DFT results

MgZnS2 (I-42d), neutral Mg-on-Zn antisite, 32-atom cell by r²SCAN → average outward breathing displacement of the defect's nearest neighbours 0.078 Å, greatest distance moved by any host atom 0.079 Å
Ba4Ag2Ga (R-3m), neutral Ga vacancy, 28-atom cell by r²SCAN → average outward breathing displacement of the defect's nearest neighbours 0.075 Å, greatest distance moved by any host atom 0.082 Å
V2Ru (P-3m1), neutral vanadium vacancy (Vac_V) (next to 5 Ru and 9 V), 36-atom cell by r²SCAN → average outward breathing displacement of the defect's nearest neighbours -0.028 Å, greatest distance moved by any host atom 0.064 Å
CaLa2Cu4Si4 (Immm), neutral La antisite on the Cu site (La_Cu) (4-fold site), 33-atom cell by r²SCAN → average outward breathing displacement of the defect's nearest neighbours 0.328 Å, greatest distance moved by any host atom 0.363 Å
Mg5Rh2Pt (Pbam), neutral Rh antisite on the Pt site (Rh_Pt), 32-atom cell by r²SCAN → average outward breathing displacement of the defect's nearest neighbours -0.023 Å, greatest distance moved by any host atom 0.034 Å
HfTaSe2Te2 (P-1), neutral Te vacancy (next to 1 Hf and 2 Ta), 24-atom cell by r2SCAN+D3(BJ) → average outward breathing displacement of the defect's nearest neighbours 0.341 Å, greatest distance moved by any host atom 0.503 Å
Sc2ZnO4 (R3m), neutral Sc vacancy (V_Sc) (6-fold site), 28-atom cell by r²SCAN → average outward breathing displacement of the defect's nearest neighbours 0.183 Å, greatest distance moved by any host atom 0.258 Å
Y4FeGa12 (Im-3m), neutral Y vacancy (V_Y), 34-atom cell by r²SCAN → average outward breathing displacement of the defect's nearest neighbours -0.172 Å, greatest distance moved by any host atom 0.211 Å
Sr2GeTe4 (Ama2), neutral Te vacancy (V_Te) (site 2 of 3), 28-atom cell by HSE06 → average outward breathing displacement of the defect's nearest neighbours -0.450 Å, greatest distance moved by any host atom 0.501 Å
BaSn5Te6 (C2/m), neutral Te vacancy (V_Te) (site 2 of 2), 36-atom cell by r²SCAN → average outward breathing displacement of the defect's nearest neighbours -0.343 Å, greatest distance moved by any host atom 1.058 Å
Ti3Ta2NbRu6 (I4mm), neutral Ta antisite on the Ti site (Ta_Ti) (site 2 of 3), 24-atom cell by r²SCAN → average outward breathing displacement of the defect's nearest neighbours 0.022 Å, greatest distance moved by any host atom 0.025 Å
CaAgBi (Cmc21), neutral Ag vacancy (V_Ag), 24-atom cell by r²SCAN → average outward breathing displacement of the defect's nearest neighbours -0.103 Å, greatest distance moved by any host atom 0.211 Å
Cu7Zn (Fm-3m), neutral Cu-on-Zn antisite, 32-atom cell by r²SCAN → average outward breathing displacement of the defect's nearest neighbours -0.013 Å, greatest distance moved by any host atom 0.013 Å
Cd5ZnSe6 (P3m1), neutral Zn-on-Se antisite (site 5 of 6), 36-atom cell by r²SCAN → average outward breathing displacement of the defect's nearest neighbours 0.024 Å, greatest distance moved by any host atom 0.200 Å
Cd3SSe2 (P63mc), neutral Cd vacancy (V_Cd) (next to 4 Se), 48-atom cell by r²SCAN → average outward breathing displacement of the defect's nearest neighbours -0.184 Å, greatest distance moved by any host atom 0.280 Å
AuIn (P21/m), neutral In vacancy, 24-atom cell by r²SCAN → average outward breathing displacement of the defect's nearest neighbours 0.077 Å, greatest distance moved by any host atom 0.186 Å
ordered BiSbSe0.5Te2.5 (C2/m), neutral Bi vacancy (V_Bi), 30-atom cell by rVV10 → average outward breathing displacement of the defect's nearest neighbours 0.005 Å, greatest distance moved by any host atom 0.480 Å
ordered PtSSe0.75Te0.25 (Pm), neutral S antisite on the Pt site (S_Pt) (site 2 of 4), 24-atom cell by r2SCAN+D3(BJ) → average outward breathing displacement of the defect's nearest neighbours 0.087 Å, greatest distance moved by any host atom 0.153 Å
Pd3Zn2O8 (C2/m), neutral Zn antisite on the Pd site (Zn_Pd) (site 1 of 2), 26-atom cell by r²SCAN → average outward breathing displacement of the defect's nearest neighbours 0.046 Å, greatest distance moved by any host atom 0.089 Å
MgMnPd14 (P4/mmm), neutral Pd vacancy (site 4 of 5), 32-atom cell by r²SCAN → average outward breathing displacement of the defect's nearest neighbours -0.045 Å, greatest distance moved by any host atom 0.077 Å
Cs3PdH5 (P4/mbm), neutral Cs vacancy (V_Cs) (10-fold site), 36-atom cell by r²SCAN → average outward breathing displacement of the defect's nearest neighbours 0.312 Å, greatest distance moved by any host atom 0.382 Å
V2ZnN (P63/mmc), neutral N antisite on the Zn site (N_Zn), 32-atom cell by r²SCAN → average outward breathing displacement of the defect's nearest neighbours -0.020 Å, greatest distance moved by any host atom 0.090 Å
Ca2Cu4PtGe3 (P-4m2), neutral Pt-on-Ge antisite (4-fold site), 30-atom cell by r²SCAN → average outward breathing displacement of the defect's nearest neighbours 0.086 Å, greatest distance moved by any host atom 0.095 Å
Sn5Ge3Si4 (P3m1), neutral Sn vacancy (V_Sn) (site 5 of 5), 36-atom cell by r²SCAN (remark: doubtful: a label or description may not fit the structure that was computed) → average outward breathing displacement of the defect's nearest neighbours -0.779 Å
CsAg3Se2 (C2/m), neutral Se vacancy (V_Se) (site 2 of 2), 36-atom cell by r²SCAN → average outward breathing displacement of the defect's nearest neighbours -0.314 Å, greatest distance moved by any host atom 0.899 Å
RhCoNiAl (I-4m2), neutral Rh vacancy (V_Rh), 32-atom cell by r²SCAN → average outward breathing displacement of the defect's nearest neighbours -0.058 Å, greatest distance moved by any host atom 0.123 Å
FrRb2Au3 (P4/mmm), neutral Au vacancy (next to 6 Au, 4 Fr and 4 Rb), 24-atom cell by r²SCAN → average outward breathing displacement of the defect's nearest neighbours 0.042 Å, greatest distance moved by any host atom 0.157 Å
La3PSe2 (Immm), neutral La vacancy (site 1 of 2), 30-atom cell by r²SCAN → average outward breathing displacement of the defect's nearest neighbours 0.088 Å, greatest distance moved by any host atom 0.170 Å
Mo3Se3I (R-3), neutral Se-on-I antisite, 28-atom cell by r²SCAN → average outward breathing displacement of the defect's nearest neighbours -0.040 Å, greatest distance moved by any host atom 0.040 Å
RhPtPdSn (Pmmm), neutral Sn vacancy (V_Sn), 32-atom cell by r²SCAN → average outward breathing displacement of the defect's nearest neighbours -0.041 Å, greatest distance moved by any host atom 0.095 Å
In2Al5P4As3 (R3m), neutral P antisite on the Al site (P_Al) (site 1 of 5), 42-atom cell by r²SCAN → average outward breathing displacement of the defect's nearest neighbours 0.033 Å, greatest distance moved by any host atom 0.139 Å
Sr2HfSnO6 (P21/c), neutral Sr vacancy (V_Sr), 40-atom cell by r²SCAN → average outward breathing displacement of the defect's nearest neighbours 0.169 Å, greatest distance moved by any host atom 0.263 Å